## rhombohedral W2CuTi (R3m), with the lattice vectors of TiCuAl2
PBEsol results
average nearest-neighbor distance: 2.670 Å
mean W-site bond distance (CN = 12): 2.789 Å

## tetragonal WTiO5 (I4mm)
PW91 results
enthalpy of formation: -2.5 eV per atom